Simulation summary

crystal	symmetry	case	functional	remark	result
TaW3Se7Te	P3m1	Mo on the W site (site 1 of 3), doped with 8.33% molybdenum	r2SCAN+D3(BJ)	doubtful: the cells may be in different spin or electronic states, so their differences needn't come from the stated change	density of electronic states g(E) within roughly 0.4 eV on either side of the Fermi level 0.189 states/eV per atom
LiTl2TiCl6(10-10) slab	R-3	4.0 Å slab	DFT-HSE06	-	maximum atom-resolved spin moment 0.840 Bohr magnetons
PbCdSnTe3(0 1 0) slab	Imm2	12.6 Å slab	sX-LDA	doubtful: this k-mesh is coarse for a metal	E_vac − E_VBM 4.54 eV
YSc2InN4	C2/m	Lu on the Sc site (site 2 of 3), 1 in every 12 substituted	AM05	-	calculated max. energy gap near EF 0.690 eV; calculated E_gap (HOMO-LUMO) 0.690 eV